formula, space group, method, formation energy [eV/atom]
Fr5Co2O7, Fmmm, r2SCAN+U, -1.24